Simulation summary

According to ωB97M-V/C-PCM//B3LYP-D4, the aqueous cleavage of the Hf-N bond of HfF3-NHHf(OH)3 (a cluster model of the oxidised surface of a nitride of Hf) by H3PO4 (3 further explicit waters, etchant at 1 mol/L, a path on which the metal first binds the new group) (remark: this method missed its lab check; the metal has fewer neighbors than in many solids, so may react far more easily than its film; the metal may hold too few waters; ωB97M-V's barriers on metals are below measured ones; forms with a further bridge, which can be much lower, were left out) has a Gibbs energy barrier at 25 °C (largest rise from the reactants or any minimum reached first) of 60.9 kJ/mol and a log10 of the Eyring rate per bond in s⁻¹ (25 °C, 1 mol/L of etchant) of 2.1.
At the r2SCAN on HSE06 geometries level, N on Ge's site next to a vacancy of Ge in diamond-cubic Ge (Fd-3m) (at the measured lattice, charge -2, spin 1/2, about Cs symmetry, nucleus: N with 3 Ge at 1.94 to 1.95 Å, part of the defect, 4.18 Å from the atom with the most spin) (remark: probably depends on the cell's size; sensitive to the k-mesh; in a test radical the isotropic part was over 25% off the all-electron value) shows an isotropic ¹⁴N hyperfine coupling a of 0.43 MHz and an axial ¹⁴N hyperfine coupling b (A∥ = a + 2b) of 0.21 MHz.
According to PBEsol (partly with r2SCAN force constants) + T-matrix and Boltzmann transport, a carbon interstitial defect in zinc-blende GeSi (#216) (ordered model, q = +1, S = 1/2, without phonon-carrier scattering, n_def = 1×10²⁰ cm⁻³) (remark: the same calculation in r2SCAN missed its lab check on dopants that give free carriers; leaves out scattering by the defect's spin or reorientation; from a small supercell, whose images affect the defect strongly; the real, disordered material conducts heat much less well) has a mean phonon-defect scattering rate (0.5 THz) of 0.059 ns⁻¹, a mean phonon-defect scattering rate (1 THz) of 1.4 ns⁻¹, a mean phonon-defect scattering rate (1.5 THz) of 29 ns⁻¹, a mean phonon-defect scattering rate (2 THz) of 91 ns⁻¹, a mean phonon-defect scattering rate (3 THz) of 67 ns⁻¹ and a mean phonon-defect scattering rate (4 THz) of 60 ns⁻¹.
According to DFT-r2SCAN, an In atom (bonded to 6 O at 2.11 to 2.32 Å) in amorphous oxide of In and Zn in the atomic ratio 2:1 (defect-free quenched configuration #4) (remark: such values missed their lab check, which had only other elements; a learned potential made the glass) has a quadrupole coupling C_Q of ¹¹⁵In of -187 MHz and a field-gradient asymmetry η of 0.48.
According to r2SCAN ΔSCF on r2SCAN+rVV10 geometries, a C atom (in a molecule with no bond to the surface; bonded to 3 H and N; one of 2 alike) of intact adsorbed 1,3-dimethylimidazol-2-ylidene on (0001)-oriented α-Al2O3 with its surface hydroxylated to 15.3 bridging OH per nm² (surface coverage 0.73 nm⁻²) (remark: not checked against measurements) has a core-level C 1s binding-energy shift (relative to C bonded to 3 H and N in gaseous IMe) of -0.79 eV, an initial-state part of the C 1s shift (relative to C bonded to 3 H and N in gaseous IMe) of 0.05 eV and a final-state (screening) part of the C 1s shift (relative to C bonded to 3 H and N in gaseous IMe) of -0.84 eV.
At the r2SCAN-D4//ωB97X-D3(BJ) level, the gas-phase ion-pair formation e⁻ + SeH(OSiMe3) → Se(OSiMe3)⁺ + H⁻ + e⁻ (remark: not checked against measurements) shows a thermochemical threshold energy at 0 K of 10.14 eV.
At the DD-PBE0 on HSE06 geometries level, scandium at the hafnium position paired with niobium at the hafnium position in baddeleyite-type HfO2 (charge +1, spin 1/2, about C1 symmetry, nucleus: Sc with 7 O at 2.12 to 2.28 Å, part of the defect, 2.19 Å from the atom with the most spin) shows a net spin on the atom (in its Voronoi cell) of -0.007 electrons.
At the LAK with a full core hole on r2SCAN geometries level, an O atom (neighbours Ga at 1.91 Å (which has 4 O), Zn at 1.94 Å (4 O), Zn at 1.99 Å (3 O), Zn at 2.13 Å (4 O); 2.28 Å from the defect) at an O vacancy (charge +2; the missing O was bonded to 1 Ga and 3 Zn; nearest metals Zn at 2.2 Å, Zn at 2.3 Å, Zn at 2.3 Å, Ga at 2.7 Å and Zn at 3.2 Å) in amorphous In-Ga-Zn-O (In:Ga:Zn = 1:1:2) (remark: such values missed their lab check; a learned potential made the glass) shows a shift of the onset of the O K-edge absorption (relative to the same atom without the defect) of -0.14 eV and a shift of the centroid of the O K-edge absorption (relative to the same atom without the defect) of -0.31 eV.
According to r2SCAN+rVV10//rev-vdW-DF2, the CHCCH* fragmentation step giving CHC* + CH* on an Rh(100) slab (remark: the same calculation in rev-vdW-DF2 missed its lab check) has an activation barrier from the adsorbed reactant of 0.86 eV.
According to rev-vdW-DF2, the transition state for diffusion of O into the Al-terminated γ-TiAl(110) surface (indices of the four-atom cell, the most weakly bound atom of an adsorbed layer of 10.2 O atoms/nm² (7 per cell), with the others left on the surface, between its most stable site up to 2.15 Å deep and that 2.15 to 5 Å deep) has a height of O above the clean surface's top atoms of -1.64 Å, a distance from O to the nearest Al of 1.85 Å, a distance from O to the nearest Ti of 1.94 Å, a distance from O to the nearest other O of the layer of 2.51 Å and a Bader charge of O of -1.55 e.
At the r2SCAN+rVV10 level, a tetragonal PbZr0.5Ti0.5O3(001) thin film (space group P4mm) with rhodium (001) top and bottom electrodes shorted together (17 cation planes thick, ending in PbO, ordered alloy, fcc Rh strained to fit the film, single domain, planes counted from the interface that the polarization points away from) (remark: not checked against measurements; the electrode is strained by up to 6.0%; an interface reacted) shows a density of states at the Fermi level in cation plane 13 of 5.6e-05 per eV per cation, a density of states at the Fermi level in cation plane 14 of 0.00069 per eV per cation, a density of states at the Fermi level in cation plane 15 of 0.0031 per eV per cation, a density of states at the Fermi level in cation plane 16 of 0.028 per eV per cation and a density of states at the Fermi level in cation plane 17 of 0.17 per eV per cation.
According to HSE06 at r2SCAN's lattice, phosphorus at the nitrogen position paired with manganese at the gallium position in hexagonal GaN (C3v-symmetric defect, net charge +2) has a bond length P-Mn (at the defect) of 2.164 Å.
According to DD-PBE0 on HSE06 geometries, sulfur at the oxygen position paired with aluminum at the silicon position in α-quartz SiO2 (#154) (charge +2, spin 1/2, about C1 symmetry, nucleus: Si with 3 O at 1.58 to 1.59 Å and 1 S at 2.35 Å, 2.35 Å from the atom with the most spin) has a net spin on the atom (in its Voronoi cell) of -0.001 electrons.
At the HISS level, an O vacancy near the interface of HfO2/SiO2 on Si(001) (model 2) (1.6 Å into the amorphous SiO2 from interface 3, the second interface of SiO2 with HfO2, at a site bonded to 1 Hf + 2 Si) (remark: one site in one model; a metastable level in HSE06; the defect moves or rebonds away from this site; not converged with the cell's size; the same calculation in HSE06 missed its lab check) shows a transition level above valence band of Si (+2/+1) of 1.26 eV.
At the PBEsol ΔSCF on r2SCAN+rVV10 geometries level, a Cl atom (bonded to 3 Zn of the surface) of reacted SiCl4 (split into Cl3Si (on S and Zn) and Cl (on Zn)) on bare zinc-blende ZnS(110) (surface coverage 0.82 nm⁻²) (remark: not checked against measurements; other products may be lower) shows a core-level Cl 2p3/2 binding-energy shift (relative to Cl bonded to Si in gaseous SiCl4) of -2.05 eV.
According to LAK on r2SCAN geometries, an In atom (bonded to 6 O; 3.69 Å from the defect) at an O vacancy (charge +2; the missing O was bonded to 1 In and 2 Ga; nearest metals Ga at 1.9 Å, In at 2.0 Å, Ga at 2.2 Å, In at 2.9 Å and Ga at 3.6 Å) in amorphous In-Ga-Zn-O (In:Ga:Zn = 2:3:1) (remark: such values missed their lab check, which had only other elements; a learned potential made the glass; includes a lasting rearrangement of the glass; the sign means little, as η is near 1) has a quadrupole coupling C_Q of ¹¹⁵In of 93 MHz.
According to ωB97M-V//ωB97X-D3(BJ), the reaction Mo(N(CH3)2)4(g) + Si2H6(g) → Mo(N(CH3)2)3(SiH3)(g) + SiH3N(CH3)2(g) (remark: not checked against measurements; a ground state's spin is unsure) has a reaction enthalpy at 298 K of 4.3 kJ/mol, a Gibbs energy of reaction at 100 °C and 1 bar of -15.5 kJ/mol, a Gibbs energy of reaction at 200 °C and 1 bar of -20.5 kJ/mol, a Gibbs energy of reaction at 300 °C and 1 bar of -25.3 kJ/mol and a Gibbs energy of reaction at 400 °C and 1 bar of -30.1 kJ/mol.
At the LAK on r2SCAN geometries level, a Zn atom (bonded to 4 O; 2.41 Å from the defect) at interstitial H (charge +1; as a hydroxyl; nearest metals Zn at 2.3 Å, Zn at 2.4 Å, Ga at 2.6 Å, Zn at 2.7 Å and Zn at 3.1 Å) in amorphous oxide of Ga and Zn in the atomic ratio 1:2 (remark: such values missed their lab check; a learned potential made the glass; includes a lasting rearrangement of the glass) shows a quadrupole coupling C_Q of ⁶⁷Zn of -19.4 MHz.
At the r2SCAN+rVV10 level, the etch step CH3Cl(g) → CH3 (on 1 O) + Cl (on 2 Zr) (CH3Cl breaking its C-Cl bond) on m-ZrO2(001), clean surface (simulation cell with a 1.07 nm² cross-section parallel to the surface) (remark: the surface is metastable, as it has a lower form) shows a Cl-C distance at the transition state (a bond that the reaction breaks) of 2.46 Å and a lower bound on the transition state's imaginary frequency of 538 cm-1.
According to DFT-r2SCAN, an In atom (neighbours O at 2.09, 2.11, 2.21, 2.23, 2.30 and 2.42 Å; nearest metal In at 3.06 Å; 4.39 Å from the defect) at an O vacancy holding one H (charge 0; as H on metal; the missing O was bonded to 4 In; nearest metals In at 2.4 Å, In at 2.5 Å, In at 2.5 Å, In at 2.5 Å and In at 2.6 Å) in amorphous In2O3 (remark: a learned potential made the glass; it may ionize in a larger cell; this form is never the stable one in HSE06) has a net s spin on the atom (in its PAW sphere) of 0.003 electrons, a net p spin on the atom (in its PAW sphere) of 0.002 electrons and a net d spin on the atom (in its PAW sphere) of 0.001 electrons.
According to r2SCAN+rVV10 with HSE06 band edges, Bi on P's site in In4AsP3 (P-43m) (an ordered alloy, in the growth that favours it most, with chemical potentials relative to the elements of 0 eV for Bi and -0.62 eV for P) (remark: not checked against measurements) has a formation energy with Fermi level at valence band top (charge 0) of 0.49 eV and a formation energy with Fermi level in mid gap of 0.49 eV.
At the LAK with a full core hole on r2SCAN geometries level, an O atom (neighbours Ga at 1.98 Å (which has 5 O), Ga at 2.03 Å (5 O), In at 2.22 Å (6 O), In at 2.24 Å (6 O)) in amorphous oxide of In and Ga in the atomic ratio 3:1 (defect-free, melt-quenched sample 7, broadened by 1 eV, energy scale aligned to the experimental peak of ZnO) (remark: not checked against measurements; a learned potential made the glass) shows a peak cross-section of the O K-edge absorption (1st of 3 peaks) of 1.13 Mb, a peak cross-section of the O K-edge absorption (2nd of 3 peaks) of 0.90 Mb and a peak cross-section of the O K-edge absorption (3rd of 3 peaks) of 0.64 Mb.
At the r2SCAN+rVV10//rev-vdW-DF2 level, C2H2(ads) → 2 CH(ads) on NiAl(100) with Al termination (remark: the same calculation in rev-vdW-DF2 missed its lab check) shows an activation barrier from the adsorbed reactant of 1.96 eV and an energy of the transition state relative to the gas-phase reactant of -1.24 eV.
According to DFT-r2SCAN, Pd on Cd's site in zinc-blende CdTe (F-43m) (net spin 2 μB at charge 0 and 1 μB at charge -1) (remark: such energies were too low in their lab check) has a vertical emission energy if radiative (electron capture at charge 0) of 0.35 eV, a vertical photoionization energy (electron release from charge -1) of 0.67 eV, a vertical emission energy if radiative (hole capture at charge -1) of 0.50 eV and a vertical photoionization energy (hole release from charge 0) of 0.82 eV.
At the DFT-r2SCAN level, a fluorine interstitial defect paired with a fluorine interstitial defect in InGaZnO4 (#10) (ordered cation arrangement, net magnetization 0 μB (q = 0), 1 μB (q = -1), local-minimum rather than ground-state structure for q = 0) (remark: it has rearranged away from the named sites; one charge is never the lowest (negative U); one vibration describes it poorly; such values missed their lab check) shows an effective phonon energy (charge 0, along the 0/-1 configuration coordinate) of 27 meV and an effective phonon energy (charge -1, along the 0/-1 configuration coordinate) of 49 meV.
At the DFT (LDA) level, Ca and Hf co-doped wurtzite AlN (16.7% and 16.7% of cation sites, respectively) (biaxially strained (+2%) (0001) film, single Al32Ca8Hf8N48 SQS, coherent polarization reversal through the layered hexagonal phase) (remark: the same calculation in r2SCAN+rVV10 missed its lab check; real films switch at far lower fields) shows an intrinsic coercive field from the path's steepest slope (forward) of 17.5 MV/cm and an intrinsic coercive field from the path's steepest slope (backward) of 17.3 MV/cm.
At the HSE06 ΔSCF on r2SCAN geometries level, a Zn atom (neighbours O at 1.96, 1.96, 2.00 and 2.17 Å; nearest metal Zn at 2.77 Å) in amorphous oxide of Ga and Zn in the atomic ratio 1:5 (defect-free quenched configuration #7) (remark: not checked against measurements; a learned potential made the glass) shows a core-level Zn 2p binding-energy shift (relative to its element's mean in the defect-free film) of 0.04 eV.
According to r2SCAN+rVV10 on rescaled r2SCAN geometries, one F atom captured by the N monovacancy in Ti2CN (#141) (remark: not checked against measurements; the lowest interstitial has a host atom off its site, which may take a high barrier to reach; in the undisturbed crystal it would dissolve less, bind to vacancies much more strongly and perhaps move faster) has a log10 of the vacancies per host atom needed to trap half of the F (100 °C) of -70.5, a log10 of the vacancies per host atom needed to trap half of the F (400 °C) of -39.1 and a log10 of the vacancies per host atom needed to trap half of the F (800 °C) of -24.5.
According to DFT-r2SCAN, a Zn atom (bonded to 4 O at 1.91 to 2.05 Å) in amorphous In-Ga-Zn-O (In:Ga:Zn = 1:1:4) (defect-free quenched configuration #5) (remark: such values missed their lab check; a learned potential made the glass) has a quadrupole coupling C_Q of ⁶⁷Zn of -16.7 MHz and a field-gradient asymmetry η of 0.30.
At the DFT-r2SCAN level, Mg on B's site next to N on B's site in h-BN (P63/mmc) (at the measured lattice, charge -1) shows a Bader charge of B (one atom 4.1 Å from the defect's centre) of 2.21 e.
According to DFT-r2SCAN, the substitutional-interstitial W-O pair (W on the Mo site) in Mo (#229) (108-site cell, d_pair = 2.05 Å, 2 host neighbors in common, CN(O–Mo) = 3) has a change in the relaxation volume on pairing of 0.5 Å³, a largest displacement of a host atom of 0.33 Å, a Bader charge of W of 0.13 e, a shortest W-Mo distance of 2.69 Å, a displacement of W off the lattice site of 0.07 Å and a Bader charge of O of -1.26 e.
At the HSE06 + transition-state theory with r2SCAN prefactors level, H interstitial in 1:3:6 (In:Ga:Zn) amorphous In-Ga-Zn oxide (sample #3, 154 atoms) (remark: a learned potential made the glass; the activation energy is too high, to judge by measurements) shows a log10 of the defect's diffusivity in cm²/s (at 300 °C, Fermi level at the conduction band minimum, with trapping at charge -1) of -11.8.